DFT results

Ti2AgZn (P4mm, no. 99) / r2SCAN meta-GGA / Re(ε) at 633 nm -5.5 / imaginary part of the dielectric constant at a wavelength of 633 nm 27